Simulation summary

compound  symmetry  functional  shear modulus [GPa]  Young's modulus [GPa]  Poisson ratio  density [g/cm³]  hydrostatic bulk modulus [GPa]  universal anisotropy index
FeGa  R-3m, no. 166  r²SCAN  52.6  139  0.32  7.85  129  0.61
Y4AsP3  Cmmm  r²SCAN  62.4  151  0.21  4.65  87.6  0.37
Fe5Ga3  Cmmm, no. 65  r²SCAN  50.1  135  0.34  7.98  144  7.9
C7H7CuINO  P212121, no. 19  r2SCAN+rVV10  5.8  15.1  0.30  2.49  12.3  1.3
C4H6CaN6O8P2  P21/c, no. 14  r2SCAN+rVV10  14.5  35.4  0.22  2.03  18.9  4.2
LaIr2Ga5  Immm  r²SCAN  38.4  102  0.33  9.79  98.6  0.41
Co12P7  P-6, no. 174  r²SCAN  91.9  241  0.31  7.64  214  0.01
SrGa3Ge  I4mm  r²SCAN  22.0  58.6  0.33  5.70  57.1  5.6